crystal & system & method & remark & result \\
\hline
α-cristobalite SiO2(101) with 4.9 single silanols per nm² & O atom (in C3H9O5Si; bonded to O and C) of the adsorbed product of the step O-SiMe(OMe)2* + O3 → O-Si(OMe)2(OOOMe)* (earlier: SiMe(OMe)3 binds at O-H and loses OMe as MeOH), coverage 0.61 per nm² & PBEsol ΔSCF on r²SCAN+rVV10 geometries & not checked against measurements; the product may have lower forms; less sure, as electrons probably drifted into a level that the hole pulls down & O 1s binding energy shift relative to O bonded to O in gas-phase O3 -1.71 eV \\
amorphous InGaZnO4 & O atom (neighbours Ga at 1.82 Å (which has 4 O), Ga at 1.89 Å (4 O), In at 2.12 Å (6 O); 2.58 Å from the defect) at interstitial H (charge -1; as H on metal; nearest metals Ga at 1.7 Å, Zn at 1.7 Å, Zn at 2.7 Å, Ga at 3.3 Å and Ga at 3.3 Å) & r²SCAN ΔSCF & not checked against measurements; a learned potential made the glass; usually not the lowest form at this charge; includes a lasting rearrangement of the glass; without the cell's charged background, about 0.2 eV higher per unit of positive charge & O 1s core-level shift (CLS) from the mean O binding energy in the pristine film -0.14 eV \\
a-Ga-Zn-O (cation ratio Ga:Zn = 1:5) & O atom (of those within 4 Å) whose 1s level changes most at an O vacancy (charge 0) & r²SCAN ΔSCF & not checked against measurements; a learned potential made the glass; some sites include a lasting rearrangement of the glass & O 1s ⟨ΔE_b⟩ over the 3 sites with bonds to 3 Zn (zero at the mean O binding energy of the film without defects) -0.63 eV; O 1s ⟨ΔE_b⟩ over the 9 sites with bonds to 4 Zn (zero at the mean O binding energy of the film without defects) -0.18 eV \\
amorphous In-Ga-Zn oxide (In:Ga:Zn = 5:1:6) & O atom (of a hydroxyl; neighbours Zn at 1.98 Å (which has 4 O), Zn at 2.00 Å (4 O), In at 2.20 Å (5 O); H at 1.007 Å; 1.01 Å from the defect) at interstitial H (charge +1; as a hydroxyl; nearest metals Zn at 2.4 Å, Zn at 2.4 Å, In at 2.6 Å, Ga at 2.7 Å and In at 2.9 Å) & LAK ΔSCF on r²SCAN geometries & a learned potential made the glass; without the cell's charged background, about 0.2 eV higher per unit of positive charge & O 1s core-level shift (CLS) from the mean O binding energy in the pristine film 2.16 eV \\
SiO2 on Si(110) & O atom (bonded to 2 Si at 1.61 to 1.62 Å with an angle of 153°; 2.5 Å from the defect's centre; 4.9 Å into the amorphous SiO2 from the other interface) at an O vacancy (charge 0; 5.5 Å into the amorphous SiO2 from the interface) in a stack & r²SCAN ΔSCF on HSE06 geometries & atoms' shifts narrowly missed their lab check; one small model of the interface & ΔBE (O 1s, same atom, with defect minus without) -0.13 eV \\
amorphous mixed oxide of indium, gallium and zinc in the atomic proportions 1:4:1 & O atom (neighbours Ga at 1.87 Å (which has 4 O), Ga at 1.90 Å (5 O), Zn at 2.00 Å (4 O)), pristine, quenched model 4 & r²SCAN ΔSCF & not checked against measurements; a learned potential made the glass & O 1s core-level shift (CLS) from the mean O binding energy in the pristine film -0.32 eV \\
amorphous Ga-Zn oxide (Ga:Zn = 2:1) & O atom (neighbours Ga at 1.85 Å (which has 4 O), Zn at 1.91 Å (5 O), Zn at 1.96 Å (4 O); 2.95 Å from the defect) at interstitial H (charge -1; as H on metal; nearest metals Ga at 1.7 Å, Zn at 1.8 Å, Ga at 2.2 Å, Zn at 3.0 Å and Ga at 3.1 Å) & LAK ΔSCF on r²SCAN geometries & not checked against measurements; a learned potential made the glass; usually not the lowest form at this charge; without the cell's charged background, about 0.2 eV higher per unit of positive charge & O 1s core-level shift (CLS) from the mean O binding energy in the pristine film -0.75 eV \\
a-In-Zn-O (cation ratio In:Zn = 5:1) & random atom, defects: none & HSE06 ΔSCF on r²SCAN geometries & not checked against measurements; a learned potential made the glass & mean O 1s core-level binding-energy shift over 56 sites (relative to the O mean in the defect-free film) -0.02 eV; O 1s BE shift vs. the defect-free film's O mean (lowest of 56 sites) -0.82 eV; O 1s core-level shift (CLS) from the mean O 1s BE of the defect-free film, maximum across 56 sites 0.58 eV; dispersion (1 s.d.) of oxygen 1s core-level shifts among 56 sites 0.31 eV; average O 1s BE shift for the 3 sites with 2 In and 2 Zn nearest neighbors (vs. the O mean in the defect-free film) -0.11 eV; O 1s ⟨ΔE_b⟩ over the 17 sites with bonds to 3 In (zero at the mean O binding energy of the film without defects) -0.17 eV \\